DFT results

Calculations on F_i migration in NbB2 (P6/mmm) (in the fastest direction, within the (001) plane, under 1 bar of F2, as if the solution stayed dilute and no compound formed) with r2SCAN+rVV10 + harmonic transition-state theory on rescaled r2SCAN geometries and vibrations (remark: not checked against measurements; the real crystal is probably full of vacancies, unlike this ideal one) yield a common logarithm of the permeability coefficient in atoms per metre per second at 100 °C of -32.2, a common logarithm of the permeability coefficient in atoms per metre per second at 400 °C of -10.0 and a common logarithm of the permeability coefficient in atoms per metre per second at 800 °C of 0.3.
Calculations on S_i migration in Ni2Si (Pnma) (in the fastest direction, along [010], under 1 bar each of H2S and H2, as if the solution stayed dilute and no compound formed) with r2SCAN + harmonic transition-state theory (remark: not checked against measurements; the small cell strains the interstitial, raising its energy; the small cell strains the saddle, raising its energy; an unconverged hop may be higher) yield a common logarithm of the permeability coefficient in atoms per metre per second at 100 °C of -45.7, a common logarithm of the permeability coefficient in atoms per metre per second at 400 °C of -16.8 and a common logarithm of the permeability coefficient in atoms per metre per second at 800 °C of -3.3.
Calculations on N_i migration in RuO2 (P42/mnm) (at rest N takes a site of O and pushes that atom out, under 1 bar each of NH3 and H2, as if the solution stayed dilute and no compound formed) with RPBE + harmonic transition-state theory on rescaled r2SCAN geometries and vibrations (remark: not checked against measurements; run without spin, though r2SCAN would give the crystal moments) yield a common logarithm of the permeability coefficient in atoms per metre per second at 100 °C of -56.1, a common logarithm of the permeability coefficient in atoms per metre per second at 400 °C of -20.3 and a common logarithm of the permeability coefficient in atoms per metre per second at 800 °C of -3.5.
With RPBE + harmonic transition-state theory on rescaled r2SCAN geometries and vibrations, we obtain for I_i migration in TiC (Fm-3m) (at rest I takes a site of C and pushes that atom out, under 1 bar of I2, as if the solution stayed dilute and no compound formed) (remark: not checked against measurements; the small cell strains the interstitial, raising its energy; the small cell strains the saddle, raising its energy; a lower path may have been missed) a common logarithm of the permeability coefficient in atoms per metre per second at 100 °C of -176.2, a common logarithm of the permeability coefficient in atoms per metre per second at 400 °C of -89.5 and a common logarithm of the permeability coefficient in atoms per metre per second at 800 °C of -49.3.
Calculations on C_i migration in Co (P63/mmc) (ferromagnetic, in the fastest direction, within the (001) plane, under 1 bar each of CH4 and H2, as if the solution stayed dilute and no compound formed) with PBEsol + harmonic transition-state theory on rescaled RPBE geometries and vibrations (remark: the same calculation in RPBE missed its lab check on diffusivities; beyond the dilute limit, so only a formal value) yield a common logarithm of the permeability coefficient in atoms per metre per second at 800 °C of 14.7.
With RPBE + harmonic transition-state theory on rescaled r2SCAN geometries and vibrations, we obtain for He_i migration in NiSi2 (Fm-3m) (on the way He takes a site of Si and pushes that atom out, under 1 bar of He, as if the solution stayed dilute and no compound formed) (remark: not checked against measurements; a lower path may have been missed) a common logarithm of the permeability coefficient in atoms per metre per second at 100 °C of -47.7, a common logarithm of the permeability coefficient in atoms per metre per second at 400 °C of -19.0 and a common logarithm of the permeability coefficient in atoms per metre per second at 800 °C of -5.7.
Calculations on F_i migration in V (Im-3m) (under 1 bar of F2, as if the solution stayed dilute and no compound formed) with r2SCAN+rVV10 + harmonic transition-state theory on rescaled r2SCAN geometries and vibrations (remark: not checked against measurements; run without spin, though r2SCAN would give the crystal moments; beyond the dilute limit, so only a formal value) yield a common logarithm of the permeability coefficient in atoms per metre per second at 100 °C of 42.8, a common logarithm of the permeability coefficient in atoms per metre per second at 400 °C of 31.7 and a common logarithm of the permeability coefficient in atoms per metre per second at 800 °C of 26.6.
Calculations on P_i migration in TaN (P-62m) (at rest P takes a site of N and pushes that atom out, in the fastest direction, along [001], under 1 bar of P2, as if the solution stayed dilute and no compound formed) with PBEsol + harmonic transition-state theory on rescaled r2SCAN geometries and vibrations (remark: not checked against measurements; the small cell strains the interstitial, raising its energy; the small cell strains the saddle, raising its energy; one saddle of the network is mostly a move of host atoms, with an assumed prefactor; a lower path may have been missed) yield a common logarithm of the permeability coefficient in atoms per metre per second at 100 °C of -94.7, a common logarithm of the permeability coefficient in atoms per metre per second at 400 °C of -45.0 and a common logarithm of the permeability coefficient in atoms per metre per second at 800 °C of -22.0.
With PBEsol + harmonic transition-state theory on rescaled r2SCAN geometries and vibrations, we obtain for Cl_i migration in WC (P-6m2) (at rest Cl takes a site of C and pushes that atom out, in the fastest direction, nearly isotropic, under 1 bar each of HCl and H2, as if the solution stayed dilute and no compound formed) (remark: not checked against measurements; the small cell strains the interstitial, raising its energy; the small cell strains the saddle, raising its energy; a lower path may have been missed) a common logarithm of the permeability coefficient in atoms per metre per second at 100 °C of -169.9, a common logarithm of the permeability coefficient in atoms per metre per second at 400 °C of -86.5 and a common logarithm of the permeability coefficient in atoms per metre per second at 800 °C of -47.7.
Calculations on H migration by the interstitial mechanism in MoSi2 (I4/mmm) (no tunneling, in the fastest direction, within the (001) plane, under 1 bar of H2, as if the solution stayed dilute and no compound formed) with r2SCAN+rVV10 + harmonic transition-state theory on rescaled r2SCAN geometries and vibrations (remark: not checked against measurements) yield a common logarithm of the permeability coefficient in atoms per metre per second at 100 °C of -2.4, a common logarithm of the permeability coefficient in atoms per metre per second at 400 °C of 7.3 and a common logarithm of the permeability coefficient in atoms per metre per second at 800 °C of 11.8.
Calculations on Ar_i migration in Pt (Fm-3m) (at rest Ar takes a site of Pt and pushes that atom out, under 1 bar of Ar, as if the solution stayed dilute and no compound formed) with RPBE + harmonic transition-state theory on rescaled r2SCAN geometries and vibrations (remark: not checked against measurements; run without spin, though r2SCAN would give the crystal moments; the small cell strains the interstitial, raising its energy; the small cell strains the saddle, raising its energy; the barrier differs much at the rougher settings that chose the path; reaching this path from the most stable site may cost more) yield a common logarithm of the permeability coefficient in atoms per metre per second at 100 °C of -135.9, a common logarithm of the permeability coefficient in atoms per metre per second at 400 °C of -68.4 and a common logarithm of the permeability coefficient in atoms per metre per second at 800 °C of -37.0.
Calculations on Ar_i migration in Al (Fm-3m) (at rest Ar takes a site of Al and pushes that atom out, under 1 bar of Ar, as if the solution stayed dilute and no compound formed) with RPBE + harmonic transition-state theory on rescaled r2SCAN geometries and vibrations (remark: not checked against measurements; the small cell strains the interstitial, raising its energy; the small cell strains the saddle, raising its energy; reaching this path from the most stable site may cost more) yield a common logarithm of the permeability coefficient in atoms per metre per second at 100 °C of -97.2, a common logarithm of the permeability coefficient in atoms per metre per second at 400 °C of -46.6 and a common logarithm of the permeability coefficient in atoms per metre per second at 800 °C of -23.1.
With RPBE + harmonic transition-state theory on rescaled r2SCAN geometries and vibrations, we obtain for O_i migration in AlTi2N (P63/mmc) (in the fastest direction, within the (001) plane, under 1 bar of O2, as if the solution stayed dilute and no compound formed) (remark: not checked against measurements; one saddle of the network is mostly a move of host atoms, with an assumed prefactor; beyond the dilute limit, so only a formal value) a common logarithm of the permeability coefficient in atoms per metre per second at 100 °C of 38.2, a common logarithm of the permeability coefficient in atoms per metre per second at 400 °C of 29.1 and a common logarithm of the permeability coefficient in atoms per metre per second at 800 °C of 25.0.
With r2SCAN+rVV10 + harmonic transition-state theory on rescaled r2SCAN geometries and vibrations, we obtain for F_i migration in Ta4N3 (I4/mmm) (on the way F takes a site of N and pushes that atom out, in the fastest direction, nearly isotropic, under 1 bar of F2, as if the solution stayed dilute and no compound formed) (remark: not checked against measurements) a common logarithm of the permeability coefficient in atoms per metre per second at 100 °C of -16.7, a common logarithm of the permeability coefficient in atoms per metre per second at 400 °C of -1.1 and a common logarithm of the permeability coefficient in atoms per metre per second at 800 °C of 6.1.
With r2SCAN + harmonic transition-state theory, we obtain for S migration by the interstitial mechanism in ZrSi2 (Cmcm) (at rest S takes a site of Si and pushes that atom out, in the fastest direction, along [100], under 1 bar of S2, as if the solution stayed dilute and no compound formed) (remark: not checked against measurements; one saddle of the network is mostly a move of host atoms, with an assumed prefactor) a common logarithm of the permeability coefficient in atoms per metre per second at 100 °C of -32.3, a common logarithm of the permeability coefficient in atoms per metre per second at 400 °C of -10.2 and a common logarithm of the permeability coefficient in atoms per metre per second at 800 °C of 0.2.
With PBEsol + harmonic transition-state theory on rescaled r2SCAN geometries and vibrations, we obtain for F_i migration in NbN (P-6m2) (in the fastest direction, along [001], under 1 bar of F2, as if the solution stayed dilute and no compound formed) (remark: not checked against measurements) a common logarithm of the permeability coefficient in atoms per metre per second at 100 °C of -30.8, a common logarithm of the permeability coefficient in atoms per metre per second at 400 °C of -9.2 and a common logarithm of the permeability coefficient in atoms per metre per second at 800 °C of 0.9.
Calculations on Br_i migration in WN (Pm-3m) (at rest Br takes a site of N and pushes that atom out, under 1 bar of Br2, as if the solution stayed dilute and no compound formed) with PBEsol + harmonic transition-state theory on rescaled r2SCAN geometries and vibrations (remark: not checked against measurements; the lowest interstitial has a host atom off its site, which may take a high barrier to reach; in the undisturbed crystal it would dissolve less, bind to vacancies much more strongly and perhaps move faster; the small cell strains the interstitial, raising its energy; one saddle of the network is mostly a move of host atoms, with an assumed prefactor; a lower path may have been missed) yield a common logarithm of the permeability coefficient in atoms per metre per second at 100 °C of -108.9, a common logarithm of the permeability coefficient in atoms per metre per second at 400 °C of -52.9 and a common logarithm of the permeability coefficient in atoms per metre per second at 800 °C of -26.9.
Calculations on Ar_i migration in IrSi (Pnma) (on the way Ar takes a site of Si and pushes that atom out, in the fastest direction, along [010], under 1 bar of Ar, as if the solution stayed dilute and no compound formed) with r2SCAN+rVV10 + harmonic transition-state theory on rescaled r2SCAN geometries and vibrations (remark: not checked against measurements; the small cell strains the interstitial, raising its energy; the small cell strains the saddle, raising its energy; one saddle of the network is mostly a move of host atoms, with an assumed prefactor; a lower path may have been missed) yield a common logarithm of the permeability coefficient in atoms per metre per second at 100 °C of -126.0, a common logarithm of the permeability coefficient in atoms per metre per second at 400 °C of -63.4 and a common logarithm of the permeability coefficient in atoms per metre per second at 800 °C of -34.3.
Calculations on Ar_i migration in Al2Au (Fm-3m) (on the way Ar takes a site of Al and pushes that atom out, under 1 bar of Ar, as if the solution stayed dilute and no compound formed) with r2SCAN+rVV10 + harmonic transition-state theory on rescaled r2SCAN geometries and vibrations (remark: not checked against measurements; one saddle of the network is mostly a move of host atoms, with an assumed prefactor) yield a common logarithm of the permeability coefficient in atoms per metre per second at 100 °C of -74.9, a common logarithm of the permeability coefficient in atoms per metre per second at 400 °C of -34.0 and a common logarithm of the permeability coefficient in atoms per metre per second at 800 °C of -15.0.
With r2SCAN + harmonic transition-state theory, we obtain for P_i migration in Ni3Si (Pm-3m) (on the way P takes a site of Ni and pushes that atom out, under 1 bar each of PH3 and H2, as if the solution stayed dilute and no compound formed) (remark: not checked against measurements; the small cell strains the interstitial, raising its energy; the small cell strains the saddle, raising its energy; one saddle of the network is mostly a move of host atoms, with an assumed prefactor; one hop wasn't confirmed by a DFT saddle, so a barrier may be higher) a common logarithm of the permeability coefficient in atoms per metre per second at 100 °C of -23.6, a common logarithm of the permeability coefficient in atoms per metre per second at 400 °C of -2.8 and a common logarithm of the permeability coefficient in atoms per metre per second at 800 °C of 6.9.
With PBEsol + harmonic transition-state theory on rescaled r2SCAN geometries and vibrations, we obtain for P migration by the interstitial mechanism in Pd (Fm-3m) (under 1 bar of P2, as if the solution stayed dilute and no compound formed) (remark: not checked against measurements; run without spin, though r2SCAN would give the crystal moments; beyond the dilute limit, so only a formal value) a common logarithm of the permeability coefficient in atoms per metre per second at 100 °C of 27.0, a common logarithm of the permeability coefficient in atoms per metre per second at 400 °C of 23.1 and a common logarithm of the permeability coefficient in atoms per metre per second at 800 °C of 21.3.
Calculations on F_i migration in TaTiN2 (I41/amd) (in the fastest direction, nearly isotropic, under 1 bar each of HF and H2, as if the solution stayed dilute and no compound formed) with PBEsol + harmonic transition-state theory on rescaled r2SCAN geometries and vibrations (remark: not checked against measurements; the real crystal is probably full of vacancies, unlike this ideal one) yield a common logarithm of the permeability coefficient in atoms per metre per second at 100 °C of -60.2, a common logarithm of the permeability coefficient in atoms per metre per second at 400 °C of -25.4 and a common logarithm of the permeability coefficient in atoms per metre per second at 800 °C of -9.2.
With PBEsol + harmonic transition-state theory on rescaled r2SCAN geometries and vibrations, we obtain for S_i migration in TaC (Fm-3m) (at rest S takes a site of C and pushes that atom out, under 1 bar of S2, as if the solution stayed dilute and no compound formed) (remark: not checked against measurements; the small cell strains the interstitial, raising its energy; the small cell strains the saddle, raising its energy) a common logarithm of the permeability coefficient in atoms per metre per second at 100 °C of -104.5, a common logarithm of the permeability coefficient in atoms per metre per second at 400 °C of -50.2 and a common logarithm of the permeability coefficient in atoms per metre per second at 800 °C of -25.0.
With r2SCAN+rVV10 + harmonic transition-state theory on rescaled r2SCAN geometries and vibrations, we obtain for He_i migration in AlCo (Pm-3m) (under 1 bar of He, as if the solution stayed dilute and no compound formed) (remark: not checked against measurements; run without spin, though r2SCAN would give the crystal moments; the barrier differs much at the rougher settings that chose the path) a common logarithm of the permeability coefficient in atoms per metre per second at 100 °C of -67.4, a common logarithm of the permeability coefficient in atoms per metre per second at 400 °C of -29.9 and a common logarithm of the permeability coefficient in atoms per metre per second at 800 °C of -12.4.